Computed values

Task: estimate the PET-OMat-S (machine-learned potential) result for gallium(III) nitride (GaN) (biaxially strained by +1.2% in the (11-20) plane).
Answer: E(ε) − E(0) 3.927 meV per atom and mean in-plane stress σ∥ (positive = tensile) 4.415 GPa